First-principles data

The reaction Si-H* + GeBr4 → Si-GeBr3* + HBr (ligand exchange on a hydrogen-ended surface) on Si(100)-2×1 slab with the dangling bond of every dimer atom saturated by one H (calculated in a cell of 1.18 square nanometers) was studied in HSE06-D3(BJ)//r2SCAN+rVV10 (remark: its k-points omit Γ, so the gap may be too wide), where its lowest unoccupied orbital energy of the slab on the vacuum scale after the step, once any gaseous product has left equals -3.98 eV.
Within HSE06-D3(BJ)//r2SCAN+rVV10, the reaction Y-O-H* + LaCp3 → Y-O-La(C5H5)2* + CpH (next cycle's ligand exchange; following O-H* + YCp3 → O-Y(C5H5)2* + CpH and then O-Y(C5H5)2* + H2O → O-Y(C5H5)(OH)* + CpH and then O-Y(C5H5)(OH)* + H2O → O-Y(OH)2* + CpH; the grafted Y is bonded to three O and one OH of the surface) on (101) surface of α-cristobalite SiO$_2$ with 4.9 Q³ silanols per nm² (calculated in a cell of 1.63 square nanometers) (remark: a surface group had already gained or lost an atom, unlike in the equation; the starting fragment isn't quite the equation's) is found to have a lowest unoccupied orbital energy of the slab on the vacuum scale after the step, once any gaseous product has left of -1.42 eV.
The etch step (*Ge)GeH2F + HCl(g) → *GeH + GeH2ClF(g) (HCl breaking the last Ge-Ge back bond) on (111) surface of germanium with every outermost atom terminated by a single hydrogen atom (computational cell spanning 1.25 nm² in the surface plane) was studied in r2SCAN+rVV10 (remark: its k-points omit Γ, so the gap may be too wide), where its bottom of the slab's unoccupied states relative to vacuum at the end of the step, with any evolved gas removed equals -3.20 eV.